Calculated properties

HSE06-D3(BJ)//r2SCAN+rVV10 predicts that the reaction TiCl4 → TiCl3* + Cl* on amorphous HfO2 with 6.7 OH per 100 Å² of surface (in-plane cell area 1.19 nm²) (remark: not checked against measurements; one patch of a glass that a learned potential made; other bonds change too) has an adsorbed-product state energy with respect to the isolated reactants of -2.06 eV.
r2SCAN predicts that the Mg_Cu–Cl_Cu defect pair in cubic copper (Cu) [#225] (supercell of 108 sites, pair distance 2.51 Å, ideal sites 2.53 Å apart, 4 shared host neighbours) (remark: this method missed its lab check on indium's pairs in Cu and Ag) has an E_bind (> 0 attractive, < 0 repulsive) of 0.232 eV.
RPBE on rescaled r2SCAN geometries gives a freestanding 0.57 nm (110) film of tetragonal copper dialuminide (CuAl2) [#140] (5-layer slab, Al-terminated on both sides, outermost Al–Al interlayer spacing 1.35 Å before relaxation, ordered N adlayer on the top surface at 4.9 atoms/nm²) a DOS(E_F) normalised by the number of atoms in the conductor of 0.598 states/(eV atom).
r2SCAN-D4//ωB97X-D3(BJ) gives e + TaOF2 → F + TaOF+ + 2e (dissociative ionization, gas phase) (remark: not checked against measurements) a thermodynamic threshold (T = 0 K) of 14.90 eV.
PBEsol + Boltzmann transport predicts that L10 PtZn [P4/mmm] (remark: the same calculation in r2SCAN missed its lab check) has an a-axis phonon-limited resistivity at 373 K of 4.49 μΩ-cm, a ρ_ph along the c axis at 373 K of 2.98 μΩ-cm and a directionally averaged electron-phonon resistivity at 373 K of 3.84 μΩ-cm.
LAK on r2SCAN geometries predicts that an In atom (bonded to 5 O; 2.91 Å from the defect) at an O vacancy holding two H (charge 0; as two H on metals; the missing O was bonded to 2 In and 1 Ga; nearest metals Ga at 1.8 Å, In at 2.3 Å, In at 2.4 Å, Ga at 3.2 Å and Ga at 3.4 Å) in amorphous InGaZnO4 of low density (5.24 g/cm³) (remark: such values missed their lab check, which had only other elements; a learned potential made the glass) has a QCC C_Q for In-115 of 148 MHz.
r2SCAN+rVV10 predicts that planar-constrained hexagonal h-Al0.75Sc0.25N with 8.33% of the cations replaced by Y (in-plane cell vectors of the wurtzite phase's (0001) plane scaled by 0% biaxial strain, one special quasi-random Al32Sc12Y4N48 cell) has a mean net Bader charge of Al of 2.51 e, a mean net Bader charge of Y of 1.92 e, a mean net Bader charge of Sc of 1.85 e and a mean net Bader charge of N of -2.30 e.
HSE06 predicts that a substitutional Co impurity (Co_Si) in diamond cubic elemental silicon (charge -1, spin 1, about Cs symmetry, nucleus: Si with 4 Si at 2.35 to 2.36 Å, 5.93 Å from the atom with the most spin, mean of 4 alike) has an integrated spin magnetization in the atom's Voronoi volume of 0.011 electrons, a s-projected spin magnetization within the atom's PAW sphere of 0.001 electrons and a N_p↑ − N_p↓ in the atom's PAW sphere of 0.004 electrons.
r2SCAN-D4//ωB97X-D3(BJ) predicts that vapor-phase SiH2 insertion into a bond of SiH(CH3)3 producing CH3SiH2SiH(CH3)CH3 has a ΔH of reaction at 298 K of -240.0 kJ mol⁻¹.
B2GP-PLYP-D3(BJ)//ωB97X-D3(BJ) gives the dissociation of gaseous MoCl2(NH2) into MoCl2 and NH2 (remark: not checked against measurements) a ΔE_diss(0 K) of 3.70 eV.
transition-state theory on optB88-vdW//r2SCAN+rVV10 (no better than guessing on published processes) gives the initial uptake of tetrakis(ethylmethylamido)hafnium after the inhibitor acetic acid (100 Pa; a layer with a one-molecule gap in each cell wherever it stays) on bare W(110) versus amorphous Si3N4 with 4.3 NH2 and 4.3 NH per nm² (precursor at 10 Pa) (remark: r2SCAN+rVV10 missed its lab check on sticking probabilities; first steps on ideal surfaces, not a film's selectivity; one patch of a glass that a learned potential made; the slab has a lower form; this approach missed its lab check on selectivity; uptake on Si3N4 may be too low; uptake on W(110) is rough) a log10 of the W(110)/Si3N4 uptake rate ratio at 150 °C of -17.8, a log10 of the W(110)/Si3N4 uptake rate ratio at 250 °C of -14.8 and a log10 of the W(110)/Si3N4 uptake rate ratio at 350 °C of -12.7.
r2SCAN-D4//ωB97X-D3(BJ) predicts that gaseous SnI3 (name: tin triiodide) (remark: not checked against measurements; probably a little low, as the bonds to iodine come out too short) has a vertical first electron affinity of 3.02 eV and a VDE of the anion of 3.86 eV.
r2SCAN gives an O atom (neighbours Ga at 1.89 Å (which has 4 O), Ga at 1.90 Å (5 O), Ga at 1.99 Å (4 O); 3.97 Å from the defect) at an O vacancy holding one H (charge +1; as H on metal; the missing O was bonded to 2 Ga and 1 Zn; nearest metals Zn at 1.9 Å, Ga at 2.1 Å, Ga at 2.2 Å, Ga at 3.2 Å and Zn at 3.2 Å) in amorphous Ga-Zn-O with Ga:Zn = 1:1 (remark: such values missed their lab check; a learned potential made the glass) a C_Q(¹⁷O) of 4.67 MHz and a η_Q of 0.40.
r2SCAN+rVV10 predicts that CF3 on Ru(0001)-(1×1)-H with H in fcc hollow sites (adsorbed as the whole molecule, 0.99 per square nanometre) (remark: at best metastable, as a reacted form is lower in r2SCAN+rVV10) has a net charge of the adsorbed species by Bader partitioning of -0.34 e, an adsorption-induced work function change of 0.49 eV and a modulus of the adsorbate's Hirshfeld-projected spin magnetic moment of 0.00 μB.
PBEsol predicts that a single Re adatom at an A-type step on Re(0001) (remark: the same calculation in r2SCAN+rVV10 missed its lab check on metal adatoms) has an adatom binding energy at the foot of the step, relative to the free atom (negative if bound) of -8.455 eV.
PBE0-D3(BJ)//ωB97X-D3(BJ) predicts that the gas-phase dissociative ionization e⁻ + TeH(OSiMe3) → Te(OSiMe3) + H⁺ + 2 e⁻ (remark: not checked against measurements) has a thermodynamic threshold (T = 0 K) of 16.16 eV.
HSE06 on r2SCAN+rVV10 geometries gives the 180° domain wall on (010) in polar orthorhombic (Pca21) ZrO2 (with the tetragonal pattern reversed and the polar layers in register, which is locally Pbca, strained across the polar axis by 0% along a and -1.5% along b) (remark: not checked against measurements) a DW energy of -17.5 mJ/m² and an areal energy barrier for the whole domain wall to move by one step, oxygen not leaving its cation tetrahedron of 453.5 mJ/m².
r2SCAN predicts that an O atom (bonded to 1 In, 1 Ga and 1 Zn; 3.03 Å from the defect) at an O vacancy holding one H (charge -1; as H on metal; the missing O was bonded to 3 In and 1 Zn; nearest metals In at 2.2 Å, In at 2.2 Å, Zn at 2.3 Å, In at 2.3 Å and Ga at 3.2 Å) in amorphous multicomponent oxide with In, Ga and Zn cations in a mole ratio of 4:2:3 (remark: such values missed their lab check; a learned potential made the glass; it may ionize in a larger cell; metals trap two of the electrons, and in HSE06 such forms are almost never as stable as charge +1) has a C_Q(¹⁷O) of 4.82 MHz and a η_Q of 0.65.
HSE06 on r2SCAN+rVV10 geometries gives wurtzite GaN with In on 41.7% of the cation sites (stress-free, one quasi-random Ga28In20N48 cell, lowest unconstrained path found for polarization reversal in 48 formula units) (remark: not checked against measurements) a polarization switching barrier of 99.1 meV per formula unit.
transition-state theory on rev-vdW-DF2//r2SCAN+rVV10 predicts that aniline adsorbed on Si0.5Ge0.5(100)-2×1 surface with one hydrogen atom bonded to each end of every dimer (in-plane cell area 1.22 nm²) (remark: not checked against measurements; one random arrangement of the alloy) has a log10 of the molecular desorption rate constant in s⁻¹ at 150 °C of 12.8.
r2SCAN-D4//ωB97X-D3(BJ) predicts that gaseous ZnEt2(OMe2) (name: (dimethyl ether)diethylzinc) (remark: not checked against measurements; more diffuse functions might bind the anion more; the ion is at best metastable; a dipole-bound anion wouldn't show in this basis) has an adiabatic electron affinity for forming the anion as weakly bound fragments of -0.41 eV.
PBEsol ΔSCF on r2SCAN geometries gives a S substitutional on N (S_N) in beta-trisilicon tetranitride (charge -3, on the N site with 3 Si at 1.73 to 1.74 Å, atom: S with 2 Si at 2.20 to 2.27 Å and 4 N at 2.64 to 2.81 Å, part of the defect) (remark: such values missed their lab check, which had only other elements) a S 2p binding energy minus that of sulfur substituting for nitrogen in charge state +1 of -4.65 eV.
HSE06 on r2SCAN geometries predicts that an In atom (bonded to 6 O; 3.81 Å from the defect) at an O vacancy (charge +2; the missing O was bonded to 3 In and 1 Ga; nearest metals In at 2.4 Å, In at 2.4 Å, In at 2.7 Å, Ga at 3.0 Å and Ga at 3.5 Å) in amorphous In-Ga-O with In:Ga = 3:1 (remark: such values missed their lab check, which had only other elements; a learned potential made the glass; includes a lasting rearrangement of the glass; the sign means little, as η is near 1) has a QCC C_Q for In-115 of 154 MHz.
r2SCAN gives an In atom (bonded to 5 O; 2.50 Å from the defect) at an O vacancy holding two H (charge +2; as one H on metal and a hydroxyl; the missing O was bonded to 1 In and 3 Zn; nearest metals Zn at 1.9 Å, Zn at 1.9 Å, In at 2.4 Å, Zn at 2.5 Å and Zn at 3.0 Å) in amorphous In-Zn oxide (In:Zn = 1:3) (remark: such values missed their lab check, which had only other elements; a learned potential made the glass) a QCC C_Q for In-115 of 258 MHz and a η_Q of 0.19.